Simulation summary

Bismuth incorporated on the lead sublattice (Bi_Pb) in strontium lead telluride (SrPb2Te3) in C2/m, monoclinic (1 of 10 replaced) was studied in r2SCAN+rVV10, where its theoretical largest eigenvalue gap in the neighborhood of the Fermi level equals 1.179 eV and its theoretical E_LUMO − E_HOMO equals 0.000 eV.
Magnesium incorporated on the indium sublattice (Mg_In) (next to 2 As and 2 P) in In5GaP4As2 in P-4m2, tetragonal (1 of 10 replaced) was studied in r2SCAN+SOC, where its theoretical largest eigenvalue gap in the neighborhood of the Fermi level equals 0.800 eV and its theoretical E_LUMO − E_HOMO equals 0.000 eV.
Aluminum incorporated on the indium sublattice (Al_In) (site 5 of 5) in indium gallium selenide (In5Ga3Se8) in P3m1, trigonal (1 of 15 replaced) was studied in r2SCAN+D4, where its theoretical largest eigenvalue gap in the neighborhood of the Fermi level equals 0.921 eV and its theoretical E_LUMO − E_HOMO equals 0.921 eV.
A neutral Cu interstitial in RbYTl2Cl6 in R3 (30-atom cell) was studied in MS1, where its theoretical largest eigenvalue gap in the neighborhood of the Fermi level equals 2.001 eV and its theoretical E_LUMO − E_HOMO equals 0.000 eV.
Within r2SCAN+D3(BJ), a neutral indium vacancy (V_In) in scandium indium gallium nitride (Sc2InGaN4) in Pmmm, orthorhombic (32-atom supercell) is found to have a theoretical largest eigenvalue gap in the neighborhood of the Fermi level of 0.963 eV and a theoretical E_LUMO − E_HOMO of 0.000 eV.
A neutral zinc vacancy (V_Zn) in magnesium zinc telluride (MgZnTe2) in Pnma, orthorhombic (32-atom supercell) was studied in LDA (remark: doubtful: the moment doesn't fit the electron count, so bands are partly filled on this k-mesh), where its theoretical largest eigenvalue gap in the neighborhood of the Fermi level equals 1.737 eV and its theoretical E_LUMO − E_HOMO equals 0.000 eV.
Zirconium incorporated on the tantalum sublattice (Zr_Ta) in sodium bismuth tantalum oxide (NaBi2TaO6) in R3, rhombohedral (1 of 4 replaced) was studied in HSE06, where its theoretical largest eigenvalue gap in the neighborhood of the Fermi level equals 2.894 eV, its theoretical E_LUMO − E_HOMO equals 0.928 eV, its total magnetization of the cell equals 1 μB and its highest spin moment of any atom equals 0.167 μB.
Ge substituting for Al in Sc2VAlO6 in R3 (1 in 4) was studied in HSEsol (remark: doubtful), where its theoretical largest eigenvalue gap in the neighborhood of the Fermi level equals 1.617 eV.